{"formula": "VTi3Si4", "sg": "Pmmm", "case": "under uniaxial strain of +2.4% in the [100] direction", "xc": "GGA-PBEsol", "calculated band gap [eV]": 0.00}
{"formula": "GeBi2Te4", "case": "ultrathin sheet, +1.6% in-plane uniaxial strain perpendicular to the shortest lattice vector, other dimensions fixed", "xc": "HSE06@PBE", "ionization energy [eV]": 5.50}
{"formula": "ReTaS3Se", "sg": "P3m1", "xc": "PBE+D3(BJ)", "energy of formation [eV/atom]": -0.70}
{"formula": "ZrWS2Se2", "sg": "Pm", "xc": "PET-OMat-S (machine-learned potential)", "remark": "doubtful: it includes the strain energy of another functional's geometry", "energy of formation [eV/atom]": -0.90}
{"formula": "B2NP", "sg": "P-6m2", "xc": "rSCAN", "calculated band gap [eV]": 0.60}
{"formula": "hexagonal close-packed Cd", "case": "(0001) biaxial strain, ε = +2%", "xc": "MACE-MPA-0 (machine-learned potential)", "energy relative to the unstrained cell [meV/atom]": 1.969, "mean in-plane stress, positive in tension [GPa]": 0.371}
{"formula": "Ge2SiN4", "sg": "Cc", "xc": "GGA-PBEsol", "shortest distance from Ge to its first shell of neighbours [Å]": 1.823, "longest distance from Ge to its first shell of neighbours [Å]": 1.876}
{"formula": "LiMo3S6", "sg": "P-3m1", "case": "at 1.5 GPa", "xc": "PBE+D3(BJ)", "lattice constant a [Å]": 3.190, "lattice constant c [Å]": 17.60, "density [g/cm³]": 5.217, "mean distance to the nearest neighbour [Å]": 2.416, "shortest distance from Mo to its first shell of neighbours [Å]": 2.404, "longest distance from Mo to its first shell of neighbours [Å]": 2.447}
{"formula": "ordered Cd0.5Hg0.5S0.5Se0.5", "sg": "P3m1", "xc": "PET-OMAD-S (machine-learned potential)", "energy of formation [eV/atom]": -0.38}
{"formula": "VSi5C6", "sg": "P-4m2", "case": "+2.25% uniaxial strain along [001]", "xc": "GGA-PBEsol", "mean transverse strain [%]": -0.620}
{"formula": "double perovskite ReLiBa2O6", "sg": "Fm-3m", "xc": "SevenNet-0 (machine-learned potential)", "energy of formation [eV/atom]": -2.37}
{"formula": "WCdSr2O6", "sg": "Pmmn", "xc": "GGA-PBEsol", "energy of formation [eV/atom]": -2.39}
{"formula": "TaZnYSrO6", "sg": "F-43m", "xc": "MACE-MPA-0 (machine-learned potential)", "energy of formation [eV/atom]": -2.74}
{"formula": "zinc-blende CdS", "xc": "GW (G₀W₀@LDA)", "calculated band gap [eV]": 2.13, "lab value": "band gap = 2.42 eV (sphalerite, 298 K)"}
{"formula": "Ga2Se2Te", "sg": "R-3m", "case": "in the unit cell of Sb2Se2Te", "xc": "rVV10", "mean distance to the nearest neighbour [Å]": 2.796, "mean distance from the Ga site to its 6 nearest neighbours [Å]": 2.937}
{"formula": "h-BN", "sg": "P63/mmc", "case": "(0001) biaxial strain, ε = -1.5%", "xc": "r2SCAN+rVV10", "energy relative to the unstrained cell [meV/atom]": 15.02, "mean in-plane stress, positive in tension [GPa]": -18.31}